First-principles data

At the HSE level, Zr3PbO8 (C222) shows a mixing enthalpy with respect to I41/amd PbO2 and I41/amd ZrO2 of 16.37 meV atom⁻¹. At the RPA@r2SCAN level, O4PbZr (I-4m2) (remark: doubtful: the cell and its end members may not have kept one structure) shows a mixing enthalpy with respect to I41/amd PbO2 and I41/amd ZrO2 of 27.62 meV atom⁻¹. According to GGA-PBEsol, ZrPb3O8 (C222) (remark: doubtful: the cell and its end members may not have kept one structure) has a mixing enthalpy with respect to I41/amd PbO2 and I41/amd ZrO2 of 17.44 meV atom⁻¹.